{"compound": "m-Hf0.5Zr0.5O2 (-111) slab in vacuum (P21/c, 6 cation layers)", "system": "Hf and Zr in alternate planes, bare, doped with 2 Y for Hf and 1 O vacancy per 44 Å² cell, dopants in the middle layers", "method": "r2SCAN+rVV10", "remark": "not checked against measurements", "average effective coordination number of Y": 6.4, "mean Y bond distance [Å]": 2.268, "mean Y Bader charge [e]": 2.24, "Y–Y nearest-neighbour separation [Å]": 3.56, "minimum distance between Y and the oxygen vacancy [Å]": 1.96, "mean per-bond change in bond vector at large distances from the dopants [Å]": 0.06}
{"compound": "O adatom overlayer on Rh(111)", "system": "1.01 nm² surface supercell", "method": "harmonic free energies on rev-vdW-DF2", "remark": "rough, and ignores reactions", "equilibrium adlayer density at 200 °C in 10 Pa O2 [per nm²]": 13.9, "equilibrium adlayer density at 300 °C in 10 Pa O2 [per nm²]": 11.9, "equilibrium adlayer density at 400 °C in 10 Pa O2 [per nm²]": 9.9}
{"compound": "CH2 adsorbed on Ir(111), with a quarter layer of O in fcc hollows (2×2)", "system": "coverage 0.98 per nm², reacted: split into CH (on Ir and O) and H (on Ir), 1 C-H bond opened", "method": "vdW-DF2", "remark": "not checked against measurements; other products may be lower", "reactive chemisorption energy, gas-phase reference (negative = exothermic) [eV]": -3.94}
{"compound": "C54 TiSi2", "space_group": "Fddd", "system": "P on Si's site next to a vacancy of Si, in the lowest form on its migration path", "method": "GGA-PBEsol", "remark": "a rival form or path lies close; not checked against measurements", "defect relaxation volume [Å3]": -3.3}